We ran r²SCAN+rVV10 on Be$_2$SiC$_2$ (space group P4$_2$/nmc, no. 137) and found that its bulk modulus is 201 GPa. We ran r²SCAN on MgPd$_{11}$P$_2$ (space group P4/mmm, no. 123) and found that its bulk modulus is 169 GPa. When HfTi$_2$Ta$_3$ (space group P3m1, no. 156) is calculated with r²SCAN, the bulk modulus is 125 GPa. When CaCdHf$_2$O$_6$ (space group P2$_1$/m, no. 11) is calculated with r²SCAN, the bulk modulus is 179 GPa. When Ti$_3$Si (space group Pnma, no. 62) is calculated with r²SCAN, the bulk modulus is 123 GPa. When ThNi4Al (space group Cmmm) is calculated with r²SCAN, the bulk modulus is 157 GPa. When Ba$_3$Cd$_2$Sb$_2$F$_4$ (space group I4/mmm, no. 139) is calculated with r²SCAN+rVV10, the bulk modulus is 49 GPa. When Ir4Zn2GaAl (space group P4/mmm) is calculated with r²SCAN, the bulk modulus is 243 GPa. We ran r²SCAN on Nb$_3$In (space group P4/mmm, no. 123) and found that its bulk modulus is 150 GPa. When ordered Sn$_{0.875}$Ge$_{0.125}$O$_2$ (space group Immm, no. 71) is calculated with r²SCAN, the bulk modulus is 210 GPa. When MgVSiO4 (space group Imma) is calculated with r²SCAN, the bulk modulus is 198 GPa. When MgTi3N (space group Pm-3m) is calculated with r²SCAN, the bulk modulus is 149 GPa. We ran r²SCAN on Sc$_5$Ti$_3$Mo$_2$B$_{14}$C$_3$ (space group P3m1, no. 156) and found that its bulk modulus is 233 GPa. When V$_2$ReCo (space group Fm$\bar{3}$m, no. 225) is calculated with r²SCAN, the bulk modulus is 248 GPa. We ran r²SCAN on ScMn$_2$SiC (space group Cmcm, no. 63) and found that its bulk modulus is 156 GPa. When Zr$_4$Zn$_2$O (space group C2/m, no. 12) is calculated with r²SCAN, the bulk modulus is 131 GPa. When Ta$_4$OsC$_3$ (space group P6$_3$/mmc, no. 194) is calculated with r²SCAN, the bulk modulus is 315 GPa. When Ti$_3$Ta$_5$C$_4$ (space group Pmc2$_1$, no. 26) is calculated with r²SCAN, the bulk modulus is 234 GPa. We ran r²SCAN on thortveitite-type indium digermanate and found that its bulk modulus is 150 GPa. When ZrTa$_3$Re$_4$ (space group R3m, no. 160) is calculated with r²SCAN, the bulk modulus is 266 GPa. We ran GGA-PBEsol on Be$_2$GeO$_4$ (space group I$\bar{4}$2d, no. 122) and found that its bulk modulus is 176 GPa. We ran r²SCAN on Mn$_2$Fe$_3$Si (space group R$\bar{3}$m, no. 166) and found that its bulk modulus is 130 GPa. When Nb$_2$PS (space group Imm2, no. 44) is calculated with r²SCAN, the bulk modulus is 192 GPa. We ran GGA-PBEsol on Th$_3$SnO$_4$ (space group P4/mmm, no. 123) and found that its bulk modulus is 135 GPa.